Simulation summary

According to HSE06, S on O's site in Ca2(C2O4)Cl2·2H2O in C2/m (site 8j at 0.11 0.32 0.99) has a transition level ε(+2/+1) measured from the VBM of 0.95 eV, a transition level ε(+2/+1) measured down from the CBM of 4.30 eV, a transition level ε(+1/0) measured from the VBM of 1.20 eV and a donor ionization energy (+1/0) of 4.05 eV.

According to r²SCAN with HSE06 band edges, Mg on Al's site in Al2Sn(BO3)2F2 in I41/amd (in the growth that favours it most) (remark: further charges may be stable) has a defect formation energy of the 0 charge state for EF at the valence band edge of 1.78 eV and a defect formation energy of the -1 charge state for EF at the valence band edge of 3.43 eV.

According to r²SCAN with HSE06 band edges, Cd vacancy in Cd3O2S in Cc (site 4a at 0.06 0.23 0.51) (remark: further charges may be stable) has a transition level ε(+4/+3) measured from the VBM of 0.93 eV, a transition level ε(+4/+3) measured down from the CBM of 0.21 eV, a transition level ε(+3/+2) measured from the VBM of 1.02 eV, a transition level ε(+3/+2) measured down from the CBM of 0.12 eV, a transition level ε(+2/+1) measured from the VBM of 1.09 eV and a transition level ε(+2/+1) measured down from the CBM of 0.05 eV.

According to HSE06, the (010) surface of AgMnPO4 in P-1 (ending in Ag over O (out of AgO), Ag (out of AgO) and PO, from the bulk band edges) has an E_vac − E_VBM of 6.22 eV.

According to HSE06, interstitial H in GaTeF in Pm has a transition level ε(+1/-1) measured from the VBM of 2.21 eV and a transition level ε(+1/-1) measured down from the CBM of 0.67 eV.

According to r²SCAN with HSE06 band edges, the O_i defect in BaSi2O5 in Pnma, orthorhombic has a transition level ε(-1/-2) measured from the VBM of 3.36 eV and a transition level ε(-1/-2) measured down from the CBM of 3.25 eV.

According to r²SCAN+rVV10, a (101) slab of La2OSe2 in Pnma, orthorhombic (top layer Se (out of LaSe), then La (out of LaSe) and Se) has an outward displacement of the outermost Se atoms relative to the slab centre of -0.19 Å.

According to r²SCAN+rVV10 with HSE06 band edges, the O_Se defect in TeSe5 in C2, monoclinic (Wyckoff position 4c at (0.11, 0.62, 0.82)) has a zero-phonon line for electron capture in charge state -1 of 0.74 eV, a lattice reorganization energy λ (e⁻ capture, initial q = -1) of 0.22 eV, a mean phonon energy Eph for capture of an electron by the -1 charge state of 14 meV, a lower limit of the Huang-Rhys parameter for electron capture at q = -1 of 15.9, a classical NMP barrier (e⁻ capture, initial charge state -1) of 0.30 eV and an emission maximum assuming radiative electron capture by a center of charge -1 of 0.52 eV.

At the r²SCAN+rVV10 level, Pt2CrS6 (platinum chromium sulfide) in C2/m, monoclinic shows a net spin moment of 0.27 μB/atom.

At the HSE06 level, the V_In defect in h-YInO3 shows a transition level ε(+3/+1) measured from the VBM of 0.87 eV, a transition level ε(+3/+1) measured down from the CBM of 2.72 eV, a transition level ε(+1/0) measured from the VBM of 1.20 eV, a donor ionization energy (+1/0) of 2.38 eV, an acceptor ionization energy (0/-1) of 1.72 eV and a transition level ε(0/-1) measured down from the CBM of 1.87 eV.

According to r²SCAN, the Ga_Zn + Zn_Ga antisite pair in intermetallic Mg3ZnGa in C2/m, monoclinic (charge: 0) has a swap energy ΔE_swap for two nearby atoms of -0.02 eV.

According to r²SCAN, a (0001) slab of intermetallic TiPtGa in P6_3/mmc, hexagonal (top layer half a plane of Ti, then PtGa) has a work function φ of 3.59 eV.

According to r²SCAN, a (110) slab of Ag4CuF5 (silver copper fluoride) in I4/m, tetragonal (top layer half a plane of Ag, then F) has a work function φ of 5.20 eV.

According to r²SCAN, a (10-10) slab of 4H-Ge (top layer Ge, then 2 Ge, from the bulk band edges) has a conduction band minimum below the vacuum level of 4.32 eV. In experiments on Ge (Fd-3m), the electron affinity is 4.13 eV (300 K).

At the r²SCAN level, a (112) slab of BaPdF4 (barium palladium fluoride) in I4/mcm, tetragonal (top layer F, then 2 F) shows an outward displacement of the outermost F atoms relative to the slab centre of -0.13 Å.

At the r²SCAN+rVV10 with HSE06 band edges level, the N_Se defect in ordered Mg0.25Cd0.25Zn0.5Se in I-42m, tetragonal (remark: further charges may be stable) shows a N_unpaired (q = 0) of 1 and a N_unpaired (q = -1) of 0.00.

According to r²SCAN, a (010) slab of Ruddlesden–Popper La4Co3O10 in P2_1/c, monoclinic (top layer half a plane of O, then O, pattern: 1 of 2 that end so) has an outward displacement of the outermost O atoms relative to the slab centre of -0.31 Å.

According to r²SCAN, a (01-11) slab of Li3DySb2 (lithium dysprosium antimonide) in P-3m1, trigonal (top layer Li, then Li and Sb and, on the other side, top layer Li, then Sb) has a mean surface excess energy per unit area of 0.64 J m⁻² and a tensile surface stress averaged over both faces and all in-plane directions of 0.6 N/m.

At the DD-RSH-CAM level, Ag vacancy in AgAlTeSe in I212121 shows an acceptor ionization energy (0/-1) of 0.10 eV and a transition level ε(0/-1) measured down from the CBM of 2.42 eV.

At the r²SCAN level, the neutral V_Si defect in YCo5Si3 (yttrium cobalt silicide) in P6_3/m, hexagonal (Wyckoff site 6h, x = 0.25, y = 0.13, z = 0.25, silicon-rich growth) shows a formation enthalpy of 2.88 eV.

According to r²SCAN+rVV10, the (100) surface of Cs2PdI2Br4 in I4/mmm (ending in 2 Br over Cs2PdI2) has an E_surf of 0.23 J m⁻².

According to r²SCAN+rVV10, Sc5AsTe5 in C2/m, monoclinic has an electronic density of states N(EF) with SO coupling of 0.43 per eV per atom.

According to r²SCAN, the (0001) surface of CaBe2As2 in P-3m1 (ending in Be over As, from the bulk band edges) has an E_vac − E_VBM of 4.69 eV.

At the r²SCAN+rVV10 with HSE06 band edges level, V on Cd's site in Hg3CdS4 in Pmn21 (in the growth that favours it most) (remark: further charges may be stable) shows a formation energy with the Fermi level at midgap of 0.22 eV.

According to r²SCAN, the (100) surface of Rb2Gd4Cu4S9 in C2/m (ending in half a plane of S over Rb) has an E_surf of 0.53 J m⁻².

At the r²SCAN level, a (11-20) slab of AgNO3 in R3c, rhombohedral (top layer O, then O and O, from the bulk band edges) shows a conduction band minimum below the vacuum level of 4.69 eV.

At the r²SCAN level, a (010) slab of marcasite-type NiSe2 (top layer Se, then Ni) shows a calculated surface gap of 0.24 eV.

According to r²SCAN with HSE06 band edges, the Zn_Cu defect in Cu2MgSiSeS3 in Cm, monoclinic (in the growth limit that most favours this defect) has a defect formation energy of the +1 charge state for EF at the valence band edge of -0.22 eV and a defect formation energy of the -1 charge state for EF at the valence band edge of 4.75 eV.

According to r²SCAN, a (110) slab of intermetallic Ag3Zn5 in Cmmm, orthorhombic (top layer AgZn, then Ag) has a work function φ of 4.32 eV.

At the r²SCAN level, a (001) slab of Ru2Ge3 (ruthenium germanide) in P-4c2, tetragonal (top layer 2 Ge, then Ru and, on the other side, top layer Ru, then 2 Ge) shows a mean surface excess energy per unit area of 2.08 J m⁻² and a tensile surface stress averaged over both faces and all in-plane directions of -0.4 N/m.

At the r²SCAN+rVV10 level, a (012) slab of C20H28N8Na2NiO6 in P-1, triclinic (top layer N (out of NH), then H (out of 3 H), C (out of C2O), H (out of CNH), CN (out of C2NH2), H (out of CH), C (out of CH), CH2 (out of C2NH2), OH, CN (out of CNH), CO (out of C2O), 2 H (out of 3 H), Na, H (out of NH) and C) shows a calculated surface gap of 2.82 eV.

According to r²SCAN+rVV10 with HSE06 band edges, the S_i defect in BiCuS2 (bismuth copper sulfide) in Pnma, orthorhombic has a ZPL position for hole capture by a center of charge -2 of 0.89 eV, an E_rel (h⁺ capture at q = -2) of 0.09 eV, a peak emission energy Eem for hole capture at charge -2 (if radiative) of 0.81 eV and a free-to-bound emission linewidth at 300 K (hole capture in charge state -2) of 0.16 eV.